DFT results

Crystal	Symmetry	System	Functional	Displacement d<sub>max</sub> of the most displaced host atom [Å]
NiAs-type nickel bismuthide	-	neutral H<sub>i</sub>, periodic cell with 32 atoms	r²SCAN	0.176
wurtzite MgTe	P63mc	neutral O interstitial, 36-atom cell	GGA-PBE	0.870
Cu<sub>2</sub>GaAlO<sub>4</sub>	P2/m	neutral O<sub>i</sub>, periodic cell with 32 atoms	GGA-PBE	0.310
Ba<sub>2</sub>CaMoO<sub>6</sub>	I4/m	neutral Mo<sub>i</sub>, periodic cell with 30 atoms	r²SCAN	0.827